* hydroxylated monoclinic HfO2 (001) facet with 7.6 μ-OH groups per nm², C atom (in C9H24HfN3; bonded to 3 H and N; one of 3 alike) of the adsorbed product of the step O-H* + Hf(NEtMe)4 → O-Hf(NEtMe)3* + HNEtMe, coverage 0.95 per nm²: PBEsol ΔSCF on r2SCAN+rVV10 geometries (remark: not checked against measurements; the product may have lower forms) core-level C 1s binding-energy shift (relative to C bonded to 3 H and N in gaseous Hf(NEtMe)4, a mean over 4 such atoms) -0.73 eV
* hydroxylated monoclinic ZrO2(-111), with 4.5 bridging OH per nm², C atom (in C4H10O3P; bonded to 2 H and 2 C; one of 2 alike) of reacted BuPO3H2 (split into C4H10O3P (on Zr) and H (on O)), coverage 0.75 per nm²: r2SCAN ΔSCF on r2SCAN+rVV10 geometries (remark: not checked against measurements; other products may be lower) core-level C 1s binding-energy shift (relative to C bonded to 2 H and 2 C in gaseous BuPO3H2, a mean over 2 such atoms) -0.81 eV, initial-state part of the C 1s shift (relative to C bonded to 2 H and 2 C in gaseous BuPO3H2, a mean over 2 such atoms) -0.03 eV, final-state (screening) part of the C 1s shift (relative to C bonded to 2 H and 2 C in gaseous BuPO3H2, a mean over 2 such atoms) -0.78 eV
* α-cristobalite SiO2(101) with 4.9 single silanols per nm², C atom (in C6H13O3V; bonded to H, O and 2 C) of the adsorbed product of the step O-VO(OiPr)2* + H → O-VO(OiPr)(OCMe2)* + H2 (earlier: VO(OiPr)3 binds at O-H and loses OiPr as iPrOH), coverage 0.61 per nm²: HSE06 ΔSCF on r2SCAN+rVV10 geometries (remark: not checked against measurements; the product may have lower forms) core-level C 1s binding-energy shift (relative to C bonded to H, O and 2 C in gaseous VO(OiPr)3) -0.48 eV